DFT (PBEsol) predicts that Ca1 H1 Pd1 in #198 has a mass density of 5.53 g/cm^3 and a total DOS at the Fermi energy of 0.15 per eV per atom.
r²SCAN+rVV10 gives orthorhombic CaBr2 a mass density of 3.45 g/cm^3, a formation energy with respect to competing phases of 6 meV atom⁻¹ and a cohesive energy per atom of 4.02 eV/atom. Experimentally, it has a density of 3.35 g/cm³ (298 K) and a cohesive energy of 263.8 kcal/mol (298 K).
r2SCAN meta-GGA gives Al3 La2 Os1 in #166 a mass density of 7.33 g/cm^3, a formation energy with respect to competing phases of 104 meV atom⁻¹, a cohesive energy per atom of 4.89 eV/atom and a total DOS at the Fermi energy of 0.69 per eV per atom.
DFT (PBEsol) gives Ga3 Pd1 Sr2 in #187 a mass density of 5.57 g/cm^3 and a total DOS at the Fermi energy of 0.66 per eV per atom.
r²SCAN+rVV10 gives Pb1 S2 Sn1 in #160 a mass density of 6.41 g/cm^3, a formation energy with respect to competing phases of 54 meV atom⁻¹ and a cohesive energy per atom of 3.72 eV/atom. In the lab, Pb1 S2 Sn1 (teallite, Pnma) shows a density of 6.36 g/cm³ (measured on mineral).
r²SCAN+rVV10 predicts that RbAuCl2 in I-42m has a mass density of 5.08 g/cm^3 and a cohesive energy per atom of 3.14 eV/atom.
r²SCAN+D4 predicts that NH4Cl in P-43m has a mass density of 1.61 g/cm^3 and a formation energy with respect to competing phases of -85 meV atom⁻¹. In experiments on NH4Cl (solid, Pm-3m), the density is 1.54 g/cm³ (288 to 298 K).
r²SCAN+rVV10 gives Al1 F4 Li1 in #65 a mass density of 3.19 g/cm^3, a formation energy with respect to competing phases of 26 meV atom⁻¹ and a cohesive energy per atom of 5.14 eV/atom.
r2SCAN meta-GGA gives Ca1 H8 Tc1 in #107 a mass density of 2.78 g/cm^3, a formation energy with respect to competing phases of 84 meV atom⁻¹ and a cohesive energy per atom of 2.86 eV/atom.
r²SCAN+rVV10 gives RbCd4Sb3 in P4/mmm a mass density of 6.06 g/cm^3, a formation energy with respect to competing phases of 2 meV atom⁻¹, a cohesive energy per atom of 2.06 eV/atom and a total DOS at the Fermi energy of 0.06 per eV per atom.
r²SCAN+rVV10 predicts that Ag1 Ca2 Se4 Y1 in #65 has a mass density of 4.95 g/cm^3, a formation energy with respect to competing phases of 22 meV atom⁻¹ and a cohesive energy per atom of 4.71 eV/atom.
r2SCAN meta-GGA gives I2 K1 O6 Rb1 in #146 a mass density of 3.95 g/cm^3, a formation energy with respect to competing phases of 46 meV atom⁻¹ and a cohesive energy per atom of 3.07 eV/atom.
r2SCAN meta-GGA predicts that B2 Mg2 O4 Ti3 in #187 has a mass density of 4.56 g/cm^3, a formation energy with respect to competing phases of 46 meV atom⁻¹, a cohesive energy per atom of 6.11 eV/atom and a total DOS at the Fermi energy of 0.04 per eV per atom.
r2SCAN meta-GGA gives Cs2PbB2O5 in C2 a mass density of 4.80 g/cm^3, a formation energy with respect to competing phases of 83 meV atom⁻¹ and a cohesive energy per atom of 5.19 eV/atom.
DFT (PBEsol) predicts that Er1 Mg3 in #221 has a mass density of 4.10 g/cm^3 and a total DOS at the Fermi energy of 0.88 per eV per atom.
r²SCAN+rVV10 predicts that Cs1 Li1 O3 Te1 in #160 has a mass density of 4.12 g/cm^3, a formation energy with respect to competing phases of 58 meV atom⁻¹ and a cohesive energy per atom of 3.92 eV/atom.
r2SCAN meta-GGA gives O1 Ta2 Ti2 in #12 a mass density of 10.75 g/cm^3 and a total DOS at the Fermi energy of 0.785 per eV per atom.
r²SCAN+rVV10 predicts that Co1 Cs1 O6 Ti2 in #71 has a mass density of 4.57 g/cm^3, a formation energy with respect to competing phases of 60 meV atom⁻¹ and a cohesive energy per atom of 5.92 eV/atom.
r2SCAN meta-GGA predicts that Au1 Ca1 In2 in #63 has a mass density of 8.19 g/cm^3, a formation energy with respect to competing phases of -21 meV atom⁻¹, a cohesive energy per atom of 3.21 eV/atom and a total DOS at the Fermi energy of 0.27 per eV per atom.
r²SCAN+rVV10 gives Cd1 Pb4 Te5 in #79 a mass density of 7.96 g/cm^3 and a cohesive energy per atom of 3.09 eV/atom.
r2SCAN meta-GGA predicts that P1 Si1 in #225 has a mass density of 3.22 g/cm^3, a cohesive energy per atom of 3.93 eV/atom and a total DOS at the Fermi energy of 0.274 per eV per atom. In experiments on P1 Si1 (Cmc21), the density is 2.4 g/cm³ (powder).
optB86b-vdW predicts that Br1 Cu1 O2 Sr2 in #166 has a mass density of 4.39 g/cm^3.
r2SCAN meta-GGA predicts that Ir2 Sc1 Y1 in #123 has a mass density of 11.82 g/cm^3, a formation energy with respect to competing phases of 28 meV atom⁻¹, a cohesive energy per atom of 6.56 eV/atom and a total DOS at the Fermi energy of 0.29 per eV per atom.
r2SCAN meta-GGA predicts that rhombohedral BiI3 has a mass density of 5.27 g/cm^3, a formation energy with respect to competing phases of -130 meV atom⁻¹ and a cohesive energy per atom of 2.05 eV/atom. In the lab, it shows a density of 5.7 g/cm³ (293 K) and a cohesive energy of 1.62 eV per atom (heats of formation).
r²SCAN+rVV10 gives As1 Ba3 N1 in #176 a mass density of 5.54 g/cm^3 and a cohesive energy per atom of 3.98 eV/atom.
DFT (PBEsol) gives ScHf2Ti5N8 in I4/mmm a mass density of 7.74 g/cm^3 and a total DOS at the Fermi energy of 0.41 per eV per atom.
rev-vdW-DF2 predicts that Br6 Li2 Zr1 in #162 has a mass density of 4.05 g/cm^3 and a formation energy with respect to competing phases of -20 meV atom⁻¹.
r2SCAN meta-GGA predicts that Rb2(NO2)Br in C2 has a mass density of 2.95 g/cm^3, a formation energy with respect to competing phases of 12 meV atom⁻¹ and a cohesive energy per atom of 3.52 eV/atom.
r²SCAN+rVV10 gives Pt1 Rb1 Te2 Tl4 in #123 a mass density of 8.67 g/cm^3, a formation energy with respect to competing phases of 82 meV atom⁻¹, a cohesive energy per atom of 3.05 eV/atom and a total DOS at the Fermi energy of 0.27 per eV per atom.
DFT (PBEsol) gives Hf6PbBi in Pm-3 a mass density of 14.25 g/cm^3 and a total DOS at the Fermi energy of 1.29 per eV per atom.
r2SCAN meta-GGA predicts that Sr2Cu2CoO2Se2 in I4/mmm has a mass density of 6.07 g/cm^3, a formation energy with respect to competing phases of 37 meV atom⁻¹ and a cohesive energy per atom of 4.50 eV/atom.
r2SCAN meta-GGA predicts that LiReO4 in P2/c has a mass density of 6.48 g/cm^3, a formation energy with respect to competing phases of 47 meV atom⁻¹ and a cohesive energy per atom of 5.36 eV/atom. Experimentally, LiReO4 (P-1) has a density of 4.81 g/cm³.